Simulation summary

* the reaction CNH* → CN* + H* on Al/Ni-terminated NiAl(110): harmonic transition-state theory on optB88-vdW//rev-vdW-DF2 (remark: the same calculation in rev-vdW-DF2 missed its lab check on barriers) log10 of the forward rate constant in s⁻¹ at 200 °C 4.7, log10 of the forward rate constant in s⁻¹ at 300 °C 6.2, log10 of the forward rate constant in s⁻¹ at 400 °C 7.3, log10(k_rev/s⁻¹) at 300 °C, per site at unit coverages 3.9
* clean (0001) facet of Ru, reaction Ta(NtBu)(NMe2)3 → C10H26N4Ta* + H* (by C-H scission; Ta(NtBu)(NMe2)3 = (tert-butylimido)tris(dimethylamido)tantalum) at a full inhibitor layer of (dimethylamino)trimethylsilane (bound by SiMe3(NMe2) → SiC5H14N* + ½ H2; 1.9 per nm²), in-plane cell area 1.57 nm²: r²SCAN+rVV10 (remark: an unconfirmed saddle; the inhibitors move aside, over an unknown barrier) atoms-in-molecules (AIM) charge of the reacting Ru atom at the transition state 0.05 e, atoms-in-molecules (AIM) charge of the reacting C atom at the transition state 0.26 e, atoms-in-molecules (AIM) charge of the reacting H atom at the transition state -0.08 e
* reaction of the SiO₂ model cluster Si(OSiH₃)₃-OH with two molecules of HF in water that breaks the Si–O bond, 3 additional explicit water molecules, 1 M preassociated etchant, associative pathway: r²SCAN-D4/SMD//B3LYP-D4 (remark: this method missed its lab check) ΔG‡(25 °C, largest rise from reactants or any earlier minimum) 60.3 kJ/mol, common logarithm of the transition-state theory (TST) rate per bond per second with 1 molar pre-associated etchant at 25 °C 2.2
* non-crystalline In–Ga–Zn oxide with [In]:[Ga]:[Zn] = 4:1:1, O atom (of a hydroxyl; neighbours Ga at 1.91 Å (which has 4 O), In at 2.24 Å (6 O); H at 0.969 Å; 0.97 Å from the defect) at interstitial H (charge -1; as a hydroxyl; nearest metals Ga at 2.4 Å, In at 2.6 Å, In at 2.7 Å, In at 2.8 Å and In at 3.2 Å): DFT (r2SCAN) (remark: not checked against measurements; a learned potential made the glass; metals trap two of the electrons, and in HSE06 such forms are almost never as stable as charge +1; includes a lasting rearrangement of the glass; without the cell's charged background, about 0.2 eV higher per unit of positive charge; with the core hole its sign may differ) O 1s binding energy shift in the initial-state approximation, relative to the O mean in the pristine film 0.96 eV, initial-state O 1s core-level shift (CLS) from the same atom's binding energy in the pristine structure 0.91 eV
* gallium(III) nitride, interstitial Ga (Gaᵢ), N↑ − N↓ equivalent to 1 μB at q = +2 and 0 μB at q = +1: DD-r²SCAN (remark: one vibration describes it poorly; such values missed their lab check) Huang–Rhys factor S for relaxation in charge state +2 from the geometry of charge state +1 45, effective mode energy in charge state +2, one-dimensional +2/+1 configuration coordinate 20 meV, Huang–Rhys factor S for relaxation in charge state +1 from the geometry of charge state +2 42, effective mode energy in charge state +1, one-dimensional +2/+1 configuration coordinate 21 meV, emission linewidth at 0 K for electron capture by the +2 charge state 0.29 eV, photoluminescence linewidth at 0 K for recombination of a valence-band hole with the defect in charge state +1 0.36 eV
* the reaction NH3* → NH2* + H* on Si-terminated NbSi2(10-12): RPBE//rev-vdW-DF2 (remark: not checked against measurements) surface reaction energy ΔE, each adsorbate in its own cell -0.65 eV
* bare Mo(110), reaction Mo(CO)6 → Mo(CO)5* + CO* at a full inhibitor layer of aniline (bound by aniline → C6H6N* + ½ H2; 2.6 per nm²), 1.54 nm² cell: optB88-vdW//r²SCAN+rVV10 (remark: not checked against measurements) apparent barrier (transition state vs. separated reactants) 0.94 eV, activation energy from the adsorbed state 1.54 eV, ETS(inhibited) − ETS(uninhibited), each at its best site 5.26 eV, reaction energy before product desorption, relative to the separated reactants -0.62 eV
* gas-phase reaction MoOF4 + Si(OOH)(OSiH3)3 → Mo(OOSi(OSiH3)3)(OH)F4, second reactant: a molecular model of a hydroperoxide; surface modeled: silica: PBE0-D3(BJ)//ωB97X-D3(BJ) (remark: not checked against measurements; another of the model's groups binds in the highest saddle, which may lie too low) ΔH‡(298 K) relative to separated reactants on the singlet surface 77.9 kJ/mol